First-principles data

Within scalar-relativistic r²SCAN, an isolated Hf⁰–Ta⁰ atom pair (lowest state found, E_int/Vnn, with Vnn the nuclear repulsion energy) (remark: not checked against measurements) is found to have a screening function (0.4 Å apart) of 0.0528, a screening function (0.45 Å apart) of 0.0413, a screening function (0.5 Å apart) of 0.0324, a screening function (0.6 Å apart) of 0.0198, a screening function (0.7 Å apart) of 0.0123 and a screening function (0.8 Å apart) of 0.00791. Co(tmeda)Cl adsorbed on Al/Co-terminated CoAl(110) (tmeda: tetramethylethylenediamine) was studied in rev-vdW-DF2 (remark: some starts fell apart, so it may be short-lived), where its shortest bond from adsorbate Co to surface Al equals 2.41 Å, its shortest bond from adsorbate Co to surface Co equals 2.47 Å, its shortest bond from adsorbate Cl to surface Co equals 2.30 Å, its longest Co-N bond length within the adsorbate equals 2.20 Å, its longest C-N bond length within the adsorbate equals 1.49 Å and its C-C bond length within the adsorbate equals 1.51 Å. Within ωB97M-V//ωB97X-D3(BJ), gaseous Sb(NMe2)3 (name: tris(dimethylamido)antimony) is found to have a change in the cation's energy on relaxing from the neutral's geometry of -0.46 eV. An ordered monolayer of the phosphonic acid C4H11O3P (R-PO(OH)2 → RPO3H* + ½ H2, R = butyl) on bare Ru(0001) (3.17 molecules per nm², 1 per cell) was studied in rev-vdW-DF2 (remark: not checked against measurements), where its reaction energy per molecule (from the uncoated surface and the gas, negative if favourable) equals -2.31 eV, its reaction energy per area (from the uncoated surface and the gas, negative if favourable) equals -7.3 eV/nm² and its work function of the uncoated surface equals 5.38 eV. Within r²SCAN with half a core hole, an O atom (neighbours Zn at 2.01 Å (which has 4 O), Zn at 2.03 Å (4 O), In at 2.14 Å (5 O), In at 2.22 Å (5 O)) in amorphous phase of In-Ga-Zn-O with 1:1:4 cation stoichiometry (non-defective cell, melt-quench realization 1, spectrum broadened by 1 eV, photon energies calibrated using the experimental ZnO peak) (remark: not checked against measurements; a learned potential made the glass) is found to have a peak cross-section of the O K-edge absorption (the only peak) of 1.37 Mb. Within ωB97M-V//r²SCAN+rVV10, the reaction N-AlMe2* + NH3 + NH3 → N-AlMe(NH2)* + CH4 + NH3 (co-reactant's ligand exchange; following N-H* + AlMe3 → N-AlMe2* + CH4; the grafted Al is bonded to one N and one NH2 of the surface) on NH2- and H-covered AlN(10-10), each outermost Al bearing one NH2 and each outermost N one H (in-plane supercell area 0.93 nm²) (remark: not checked against measurements) is found to have a co-adsorption energy of both molecules before reaction (negative if bound) of -0.77 eV, a reaction energy (from the separated reactants to the separated products) of -0.52 eV, a reaction energy (from the separated reactants to the separated products, at the best site found) of -1.10 eV, a reaction energy (from the separated reactants to the adsorbed products, before desorption) of -1.24 eV and a desorption energy of both gaseous products of 0.72 eV. Within r²SCAN-D4//ωB97X-D3(BJ), the dipolar dissociation (DD) channel e⁻ + SiH2ClI → Cl⁻ + [SiH2I]⁺ + e⁻ (gas phase) (remark: not checked against measurements) is found to have a thermochemical threshold energy at 0 K of 8.69 eV. An O atom (bonded to 1 In and 3 Zn; 3.44 Å from the defect) at an O vacancy (charge +2; the missing O was bonded to 3 In and 1 Zn; nearest metals In at 2.0 Å, In at 2.2 Å, In at 2.6 Å, Zn at 2.8 Å and Zn at 2.9 Å) in non-crystalline In-Zn oxide of metal composition In:Zn = 1:3 was studied in r2SCAN (remark: not checked against measurements; a learned potential made the glass; includes a lasting rearrangement of the glass; without the cell's charged background, about 0.2 eV higher per unit of positive charge; with the core hole its sign may differ), where its initial-state O 1s binding-energy shift (relative to its element's mean in the defect-free film) equals 0.01 eV and its initial-state O 1s binding-energy shift (relative to the same atom without the defect) equals -0.13 eV. one In atom on defect-free freestanding single-layer 1T-TiS2 (at its landing site) was studied in r²SCAN+rVV10 (remark: this method missed its lab check), where its distance from the sheet's mid-plane equals 3.45 Å. Within ωB97M-V//PBE0-D3(BJ), the gas-phase reaction Hf(OMe)3(SMe) → Hf(OMe)3 + SMe (remark: not checked against measurements) is found to have a bond dissociation enthalpy at 298 K of 369.1 kJ/mol, a Gibbs energy of reaction at 298 K and 1 bar of 313 kJ/mol, a Gibbs energy of reaction at 500 K and 1 bar of 272 kJ/mol and a Gibbs energy of reaction at 700 K and 1 bar of 230 kJ/mol. HCN adsorbed on the Si-terminated Mo5Si3(110) surface was studied in detailed balance with unit sticking on r²SCAN+rVV10//rev-vdW-DF2 (remark: the same calculation in rev-vdW-DF2 missed its lab check on binding energies), where its log10 of the desorption rate constant in s⁻¹ (200 °C) equals -1.5, its log10 of the desorption rate constant in s⁻¹ (300 °C) equals 1.7 and its log10 of the desorption rate constant in s⁻¹ (400 °C) equals 3.9. SiHF/Mo(110) was studied in r²SCAN+rVV10//rev-vdW-DF2 (remark: the same calculation in rev-vdW-DF2 missed its lab check), where its formation energy (against HF(g), SiH4(g) and H2(g)) equals -3.16 eV. a free-standing (112) film of 8 cation layers cut from tetragonal (P42/nmc) Hf0.5Zr0.5O2 (indexed on a 3.6 × 3.6 × 5.2 Å cell, Hf and Zr in alternate planes, with 1 × (O added as a peroxide) on each face per 37 Å² cell) was studied in r²SCAN on r²SCAN+rVV10 geometries (remark: not checked against measurements), where its surface energy (mean of both faces, relative to the crystal and free O2 at 0 K) equals 1.49 J/m², its energy relative to the bulk monoclinic (P21/c) phase and free O2 at 0 K equals 540.6 meV per cation, its energy of the crystal that it was cut from relative to the bulk monoclinic (P21/c) phase equals 114.1 meV per cation and its magnitude of the difference between its faces' vacuum levels equals 0.00 eV. B in an interstitial position (B_i) in silicon was studied in DD-RSH-CAM (remark: a lower state may be missing; the guest may have taken a host atom's site; a further charge may be stable; this method missed its lab check), where its highest stable charge equals 1 e. The reaction O-[C6H11]* + MoO2Cl2 → O-MoOCl2(O[C6H11])* at a full inhibitor layer of 3-hexyne (bound by hexyne + H* → C6H11*; 2.5 per nm²) on a-HfO2 slab with 6.7 surface OH per nm² (in-plane cell area 1.19 nm²) was studied in optB88-vdW//r²SCAN+rVV10 (remark: not checked against measurements; one patch of a glass that a learned potential made), where its reaction energy (from the separated reactants to the adsorbed products) equals -1.26 eV. Within HSE06, an In atom (bonded to 5 O at 2.08 to 2.25 Å; 2.5 Å from the defect's centre; 0.7 Å into the bixbyite In2O3 from the interface) at an O vacancy with added 2 F (charge 0; 0.8 Å into the amorphous Al2O3 from the interface) in a stack of amorphous Al2O3 on bixbyite In2O3(001) (remark: one small model of the interface; includes a wider rearrangement of the stack) is found to have an intrinsic-atomic-orbital (IAO) charge of In (ground state) of 1.28 e. Within binary-encounter-Bethe (BEB) theory on Hartree-Fock orbitals with an ωB97M-V threshold, gaseous IrMe(CO) (name: carbonyl(methyl)iridium) (remark: not checked against measurements; Hartree-Fock's electronic state may differ from DFT's) is found to have a total electron-impact ionization cross section at 8 eV of 0.0201 Å², a total electron-impact ionization cross section at 10 eV of 0.423 Å², a total electron-impact ionization cross section at 12 eV of 1.23 Å², a total electron-impact ionization cross section at 15 eV of 2.67 Å², a total electron-impact ionization cross section at 20 eV of 5.20 Å² and a total electron-impact ionization cross section at 30 eV of 8.85 Å². Within scalar-relativistic r²SCAN, an isolated V⁰–Ir⁰ atom pair (spin-polarized (unrestricted), lowest state found) is found to have an expectation value of S² (1.3 Å apart) of 2.00, an expectation value of S² (1.4 Å apart) of 2.01, an expectation value of S² (1.5 Å apart) of 2.01, an expectation value of S² (1.6 Å apart) of 2.02 and an expectation value of S² (1.8 Å apart) of 2.07. Within r²SCAN + Boltzmann transport with a constant mean free path, Cd3In (space group Pm-3m) (r2SCAN structure) (remark: this method missed its lab check; the lattice has imaginary phonons at 295 K in one or more functionals; the bands' parts of the mean Hall coefficient nearly cancel, so unequal scattering could change even its sign) is found to have an apparent carrier density from the size of the mean Hall coefficient at 295 K of 29.7 ×10²² cm⁻³ and a Hall mobility at 295 K per nm of mean free path of 0.245 cm²/(V s). An F atom (in C5HF6O2; bonded to C; one of 6 alike) of reacted hexafluoroacetylacetone (enol) (split into C5HF6O2 (on Ti) and H (on O)) on bare anatase TiO2(101) (coverage 0.86 per nm²) was studied in r²SCAN ΔSCF on r²SCAN+rVV10 geometries (remark: its lab check passed, but had no case like this; other products may be lower), where its core-level F 1s binding energy (from the vacuum level of the adsorbate-free surface, calibrated to one measured line) equals 693.41 eV. Within PBEsol, a 6-atom Pt cluster on Cu(111) (lowest form found, unreacted with the surface) (remark: the same calculation in r2SCAN+rVV10 missed its lab check; a larger cell may hold a lower, longer shape; the program warned about an electronic state) is found to have a binding energy per atom against free atoms (positive if bound) of 5.71 eV. Within HSE06, wurtzite AlN with Be on 12.5% of the cation sites and Hf on 12.5% of the cation sites (stress-free, one quasi-random Al36Be6Hf6N48 cell, single domain) (remark: not checked against measurements) is found to have an elastic constant C11 of 346 GPa, an elastic constant C12 of 146 GPa, an elastic constant C13 of 128 GPa, an elastic constant C33 of 280 GPa and an elastic constant C44 of 113 GPa. P in an interstitial position (P_i) in monoclinic zirconia (space group P2_1/c) (chemical potentials referenced to the elemental phases) was studied in rev-vdW-DF2 with HSE06 band edges (remark: a lower state may be missing; not checked against measurements), where its formation energy with Fermi level in mid gap equals 2.71 eV and its most stable charge with Fermi level in mid gap equals 3 e. Within r²SCAN-D4//ωB97X-D3(BJ), e + RuHCl → Cl + RuH+ + 2e (dissociative ionization, gas phase) (remark: not checked against measurements; a ground state's spin is unsure) is found to have a thermochemical threshold energy at 0 K of 11.96 eV. Within DD-PBE0 on HSE06 geometries, a substitutional P impurity at the O site (PO) in β-gallium oxide (charge 0, spin 1/2, on the O site with 3 Ga at a mean 1.91 Å, about Cs symmetry, nucleus: Ga with 3 O at 1.83 to 1.84 Å and 1 P at 2.20 Å, 2.2 Å from the atom with the most spin) (remark: this charge is never the stable one) is found to have a quadrupole coupling eQVzz/h of ⁶⁹Ga of 6.83 MHz and a net spin on the atom (in its Voronoi cell) of 0.011 electrons. Within HSE06 on r²SCAN geometries, an O atom (bonded to 2 In and 1 Ga; 3.44 Å from the defect) at an O vacancy holding two H (charge +2; as one H on metal and a hydroxyl; the missing O was bonded to 3 In; nearest metals In at 1.8 Å, In at 2.3 Å, In at 2.3 Å, In at 3.2 Å and In at 3.6 Å) in amorphous phase of In-Ga-Zn-O with 10:1:1 cation stoichiometry (remark: such values missed their lab check; a learned potential made the glass) is found to have a quadrupole coupling C_Q of ¹⁷O of 6.27 MHz. Within ωB97M-V//ωB97X-D3(BJ), gaseous MoBr2(CO)4 (name: dibromotetracarbonylmolybdenum) (remark: not checked against measurements) is found to have a vertical ionization energy of 8.19 eV, an adiabatic ionization energy of 7.99 eV, a vertical electron affinity of 2.37 eV, an adiabatic electron affinity of 3.01 eV and an anion vertical detachment energy of 3.85 eV. the surface reaction Rh(CO)2_ads → Rh(CO)_ads + CO_ads over Rh(211) was studied in r²SCAN+rVV10//rev-vdW-DF2 (remark: the same calculation in rev-vdW-DF2 missed its lab check; the slab's lower magnetic state isn't used), where its activation barrier from the adsorbed reactant equals 0.20 eV. Within HSE06, vacant O site near the boundary between non-crystalline Al2O3 and non-crystalline InGaZnO4 (d = 1.5 Å from interface 1 into a-InGaZnO4, first shell 1 Ga / 2 In) (remark: one site in one model; the carrier is trapped on other atoms nearby) is found to have a net spin moment (charge state 0) of 0.00 μB and a shortest distance across the vacancy, Ga-In (charge state 0) of 3.98 Å. water attack that cleaves the Ta–N bond of the oxidized tantalum nitride surface model TaO(OH)2-NHTaO(OH)2 in an aqueous medium (hydrolysis pathway, in pure water, 3 extra water molecules treated explicitly) was studied in ωB97M-V/SMD//B3LYP-D4 (remark: this method missed its lab check; the metal has fewer neighbors than in many solids, so may react far more easily than its film; the metal may hold too few waters; ωB97M-V's barriers on metals are below measured ones; forms with a further bridge, which can be much lower, were left out), where its gas-phase electronic part of the Gibbs energy barrier at 25 °C equals 43.8 kJ/mol, its continuum solvation part of the Gibbs energy barrier at 25 °C equals 6.2 kJ/mol, its zero-point part of the Gibbs energy barrier at 25 °C equals -5.1 kJ/mol, its thermal enthalpy part of the Gibbs energy barrier at 25 °C equals 0.1 kJ/mol and its entropic (-TΔS) part of the Gibbs energy barrier at 25 °C equals -1.2 kJ/mol. Within B3LYP-D4/C-PCM, the Si(OSiH3)(NH2)2-NHSiH3 + F⁻ reaction in water (Si–N cleavage, silicon oxynitride cluster model) (extra explicit waters: 3, etchant: 1 M, mechanism: associative) (remark: this method missed its lab check; ωB97M-V's Si-N barriers are far below those from measured etch rates) is found to have a Gibbs energy rise at 25 °C (between the two points that set ωB97M-V's barrier) of 88.3 kJ/mol. a single oxygen vacancy flanked by 2 N that substitute for 2 O, near the interface of amorphous HfO2 on amorphous In2O3 (0.0 Å into the a-HfO2 from interface 1) was studied in TASK (remark: one site in one model; shallow levels aren't counted; the defect moves or rebonds away from this site; includes a wider rearrangement of the stack), where its stable charge with the Fermi level at the VBM of amorphous In2O3 equals 4 e and its stable charge with the Fermi level at the CBM of amorphous In2O3 equals 0.00 e.